Computed values

When the gas-phase ion-pair formation e⁻ + InMeCl2 → InMeCl⁺ + Cl⁻ + e⁻ is calculated with ωB97M-V//ωB97X-D3(BJ) (remark: not checked against measurements), the 0 K thermochemical limit for the reaction is 7.30 eV.